Formula; Space group; Theory; Calculated E_gap [eV]
ordered Ba2BO3Br0.5Cl0.5; P3m1, trigonal; HISS+SOC; 5.61